compound, space group, system, theory, volume per atom [A^3/atom]
K2HgSiTe4, P4_2/mcm, "P-42m ordering, 0% unlike pairs", PBEsol, 30.6